Simulation summary

crystal, system, functional, closest approach of hydrogen atoms in different molecules [Å], shortest intermolecular tin–chlorine contact distance [Å]
solid Sn(C6H6NSe)(Me)2Cl (C6H6NSe has SMILES Cc1cccnc1[Se-]), 4 formula units per primitive cell of the P21/c molecular crystal, rev-vdW-DF2, 2.25, 4.11